Calculated properties

[r²SCAN+U] MgCoP4O12 (space group C2/c, No. 15): ⟨q_Bader⟩(Mg) = 1.80 e, ⟨q_Bader⟩(Co) = 1.51 e, ⟨q_Bader⟩(P) = 3.89 e, ⟨q_Bader⟩(O) = -1.57 e
[r2SCAN] Zn2Ga10Sn (space group Fmmm, No. 69): ⟨q_Bader⟩(Zn) = 0.01 e, ⟨q_Bader⟩(Ga) = -0.02 e, ⟨q_Bader⟩(Sn) = 0.14 e
[r2SCAN] TaCoRhPd (space group Pmmm): ⟨q_Bader⟩(Ta) = 1.48 e, ⟨q_Bader⟩(Co) = -0.04 e, ⟨q_Bader⟩(Rh) = -0.74 e, ⟨q_Bader⟩(Pd) = -0.70 e
[r²SCAN+rVV10] Tl4H4Te2O10·10H2O (space group P-1, No. 2): ⟨q_Bader⟩(Tl) = 0.83 e, ⟨q_Bader⟩(H) = 0.63 e, ⟨q_Bader⟩(Te) = 3.41 e, ⟨q_Bader⟩(O) = -1.26 e
[r2SCAN] Na3Mn2CrSe6 (space group C2/m): ⟨q_Bader⟩(Na) = 0.85 e, ⟨q_Bader⟩(Mn) = 1.22 e, ⟨q_Bader⟩(Cr) = 1.30 e, ⟨q_Bader⟩(Se) = -1.05 e
[r²SCAN+rVV10] ordered Mg0.4Cd0.6Te0.2S0.8 (space group I-4m2, No. 119): ⟨q_Bader⟩(Mg) = 1.68 e, ⟨q_Bader⟩(Cd) = 0.82 e, ⟨q_Bader⟩(Te) = -0.62 e, ⟨q_Bader⟩(S) = -1.30 e
[r2SCAN] La3WC3 (space group Cmcm): ⟨q_Bader⟩(La) = 1.55 e, ⟨q_Bader⟩(W) = 0.77 e, ⟨q_Bader⟩(C) = -1.81 e
[r2SCAN] Ti2CrNiIr2Al2 (space group P-4m2, No. 115): ⟨q_Bader⟩(Ti) = 1.44 e, ⟨q_Bader⟩(Cr) = 0.15 e, ⟨q_Bader⟩(Ni) = -0.66 e, ⟨q_Bader⟩(Ir) = -3.05 e, ⟨q_Bader⟩(Al) = 1.87 e
[r²SCAN+rVV10] FrHfCl14 (space group P1, No. 1): ⟨q_Bader⟩(Fr) = 0.91 e, ⟨q_Bader⟩(Hf) = 2.49 e, ⟨q_Bader⟩(Cl) = -0.24 e
[r2SCAN] SrRhAs2 (space group Imm2, No. 44): ⟨q_Bader⟩(Sr) = 1.40 e, ⟨q_Bader⟩(Rh) = -0.30 e, ⟨q_Bader⟩(As) = -0.55 e
[r²SCAN+U] Ba2YCu2InO7 (space group P4/mmm, No. 123): ⟨q_Bader⟩(Ba) = 1.56 e, ⟨q_Bader⟩(Y) = 2.24 e, ⟨q_Bader⟩(Cu) = 1.08 e, ⟨q_Bader⟩(In) = 1.71 e, ⟨q_Bader⟩(O) = -1.32 e
[r2SCAN] YMg2Au (space group Cmcm, No. 63): ⟨q_Bader⟩(Y) = 1.49 e, ⟨q_Bader⟩(Au) = -3.46 e
[r2SCAN] CaPd2SiAs (space group I4mm): ⟨q_Bader⟩(Ca) = 1.43 e, ⟨q_Bader⟩(Pd) = -0.56 e, ⟨q_Bader⟩(Si) = 0.58 e, ⟨q_Bader⟩(As) = -0.89 e
[r2SCAN] YIr2Al5 (space group Immm, No. 71): ⟨q_Bader⟩(Y) = 1.78 e, ⟨q_Bader⟩(Ir) = -4.68 e, ⟨q_Bader⟩(Al) = 1.52 e
[r²SCAN+rVV10] C14H8S4 (space group P2/c, No. 13): ⟨q_Bader⟩(C) = -0.09 e, ⟨q_Bader⟩(H) = 0.06 e, ⟨q_Bader⟩(S) = 0.18 e
[r2SCAN] Ca2NiIrSn4 (space group Amm2, No. 38): ⟨q_Bader⟩(Ca) = 1.37 e, ⟨q_Bader⟩(Ni) = -0.70 e, ⟨q_Bader⟩(Ir) = -1.55 e, ⟨q_Bader⟩(Sn) = -0.12 e
[r²SCAN+rVV10] TcCl4 (space group Pbca, No. 61): ⟨q_Bader⟩(Tc) = 1.67 e, ⟨q_Bader⟩(Cl) = -0.42 e
[r2SCAN] Ti3ZnIn2 (space group P4/mmm): ⟨q_Bader⟩(Ti) = 0.94 e, ⟨q_Bader⟩(Zn) = -1.12 e, ⟨q_Bader⟩(In) = -0.85 e
[r²SCAN+rVV10] MnSe5 (space group P2/m, No. 10): ⟨q_Bader⟩(Mn) = 1.14 e, ⟨q_Bader⟩(Se) = -0.23 e
[r²SCAN+rVV10] Rb2LiEuBr6 (space group Fm-3m): ⟨q_Bader⟩(Rb) = 0.89 e, ⟨q_Bader⟩(Li) = 0.91 e, ⟨q_Bader⟩(Eu) = 1.85 e, ⟨q_Bader⟩(Br) = -0.75 e
[r2SCAN] MnRh3Pt (space group P2_1/m, No. 11): ⟨q_Bader⟩(Mn) = 0.90 e, ⟨q_Bader⟩(Rh) = -0.11 e, ⟨q_Bader⟩(Pt) = -0.56 e
[r2SCAN] SrIn2SnO6 (space group R3, No. 146): ⟨q_Bader⟩(Sr) = 1.62 e, ⟨q_Bader⟩(In) = 1.94 e, ⟨q_Bader⟩(Sn) = 2.51 e, ⟨q_Bader⟩(O) = -1.33 e
[r2SCAN] TiV8W3 (space group P3m1): ⟨q_Bader⟩(Ti) = 1.30 e, ⟨q_Bader⟩(V) = 0.13 e, ⟨q_Bader⟩(W) = -0.79 e
[r²SCAN+rVV10] Na2CrSbTe4 (space group P2/m, No. 10): ⟨q_Bader⟩(Na) = 0.84 e, ⟨q_Bader⟩(Cr) = 1.08 e, ⟨q_Bader⟩(Sb) = 0.71 e, ⟨q_Bader⟩(Te) = -0.87 e